Simulation summary

Tl$_2$Zn$_3$RhF$_{12}$ (C2/m)
functional: r2SCAN
depth of the other spin channel's band edge below the valence band maximum: 0.01 eV
opposite-spin CBM relative to the overall CBM: 2.28 eV

SrYCr2O8 (F222)
functional: r²SCAN+U
depth of the other spin channel's band edge below the valence band maximum: 2.14 eV
opposite-spin CBM relative to the overall CBM: 0.17 eV

KCuHgF$_6$ (P312)
functional: r2SCAN
depth of the other spin channel's band edge below the valence band maximum: 0.07 eV
opposite-spin CBM relative to the overall CBM: 1.97 eV

Al$_2$Am$_6$SiS$_{14}$ (P3)
functional: r2SCAN
depth of the other spin channel's band edge below the valence band maximum: 0.71 eV
opposite-spin CBM relative to the overall CBM: 2.62 eV

LaCeTi$_2$O$_6$ (Pmn2$_1$)
functional: r²SCAN+U
depth of the other spin channel's band edge below the valence band maximum: 3.30 eV
opposite-spin CBM relative to the overall CBM: 0.43 eV

C$_{32}$H$_{26}$CuN$_8$O$_{10}$ (P$\bar{1}$)
functional: r²SCAN+rVV10
depth of the other spin channel's band edge below the valence band maximum: 0.40 eV
opposite-spin CBM relative to the overall CBM: 0.35 eV

Na$_3$CmI$_6$ (C2)
functional: r²SCAN+rVV10
depth of the other spin channel's band edge below the valence band maximum: 0.22 eV
opposite-spin CBM relative to the overall CBM: 0.77 eV

Cr$_3$Al (Fm$\bar{3}$m)
functional: r2SCAN
depth of the other spin channel's band edge below the valence band maximum: 0.06 eV
opposite-spin CBM relative to the overall CBM: 0.19 eV

TlEuMo2O8 (P4/nnc)
functional: r2SCAN
depth of the other spin channel's band edge below the valence band maximum: 0.11 eV
opposite-spin CBM relative to the overall CBM: 3.27 eV

CoFeSbO$_6$ (P$\bar{3}$1c)
functional: r²SCAN+U
depth of the other spin channel's band edge below the valence band maximum: 0.22 eV
opposite-spin CBM relative to the overall CBM: 0.70 eV

Tl$_3$Ac$_2$PuSe$_6$ (C2/m)
functional: r²SCAN+rVV10
depth of the other spin channel's band edge below the valence band maximum: 0.19 eV
opposite-spin CBM relative to the overall CBM: 0.94 eV

Cs$_2$Ag$_2$Ni(SCN)$_6$·2H$_2$O (P2$_1$/c)
functional: r²SCAN+rVV10
depth of the other spin channel's band edge below the valence band maximum: 0.02 eV
opposite-spin CBM relative to the overall CBM: 1.07 eV

Cs$_2$PaCl$_6$ (cesium hexachloroprotactinate(IV)) (P$\bar{3}$m1)
functional: r²SCAN+rVV10
depth of the other spin channel's band edge below the valence band maximum: 3.13 eV
opposite-spin CBM relative to the overall CBM: 0.39 eV

RbGaUCl$_6$ (P$\bar{3}$1c)
functional: r²SCAN+U
depth of the other spin channel's band edge below the valence band maximum: 0.54 eV
opposite-spin CBM relative to the overall CBM: 0.89 eV

Rb$_2$CrO$_3$ (C2/c)
functional: r²SCAN+U
depth of the other spin channel's band edge below the valence band maximum: 1.71 eV
opposite-spin CBM relative to the overall CBM: 0.79 eV

Fr$_2$KVF$_6$ (R$\bar{3}$m)
functional: r²SCAN+U
depth of the other spin channel's band edge below the valence band maximum: 3.44 eV
opposite-spin CBM relative to the overall CBM: 1.23 eV